compound	theory	remark	electron Schottky barrier [eV]	hole Schottky barrier [eV]
Mo(111)/1L-PtTe$_2$ junction	r²SCAN+rVV10 with HSE06 band edges	the sheet didn't stay whole; this method failed a lab check: a barrier's change between two contacts, against spectra	1.211	-0.56